Calculated properties

Calculations on pyrite-type SiO2 (6 GPa) with r2SCAN+D4 yield an ε_s of 13. Experimentally, SiO2 (amorphous) at ambient pressure has a static permittivity of 3.9 (298 K).
With GGA-PBEsol, we obtain for KGaSe2 (space group No. 15) ((001) plane strained biaxially by +1.6%) an ε_s of 9.